PtScO2 [R-3m]; r²SCAN; B0: 176 GPa
Pt8Cu [I4/mmm]; r²SCAN; mass per unit volume: 20.09 g/cm3; cohesive energy (E_coh): 5.54 eV per atom; DOS(EF): 1.077 per eV per atom
LiIn2AsTeSe(010) slab [Imm2, #44], against: TiO2; r2SCAN+rVV10; ionization potential (semilocal DFT): 5.29 eV; EA (semi-local DFT): 4.55 eV
Cm2MoO6 [P212121, #19]; r2SCAN+U; volume per atom: 13.7 A^3/atom
Lu8Si4O19(O2) [P1, #1]; r²SCAN; calculated smallest direct gap: 4.49 eV
TlBiS2 [R-3m, #166]; r2SCAN+rVV10; E_f: -0.50 eV per atom
HgBe3Te4 [I-42m, #121]; r2SCAN+rVV10; E_f: -0.35 eV per atom
Sr4NiOsO8 [Cmmm], (001) surface; r²SCAN; E_surf: 0.95 J m-2
NaCoGa6 [P4/mmm], (102) surface, no spin; r²SCAN (remark: perhaps lowered by a distortion); E_surf: 0.83 J m-2
GdBi5Ge6Te15 [P31m, #157]; r2SCAN+rVV10 (remark: the magnetic order is undecided); site magnetic moment (max.): 7.04 Bohr magnetons; μ_0M_s: 0.10 T; energy by which FM order is favored over the best competing order: 0.0 meV per magnetic atom
CrSb2O6 [C2/c, #15]; r2SCAN+U; B0: 165 GPa
Ni37Os2O40 [P1, #1]; r2SCAN+U; site magnetic moment (max.): 1.66 Bohr magnetons; energy by which FM order is favored over the best competing order: -96 meV per magnetic atom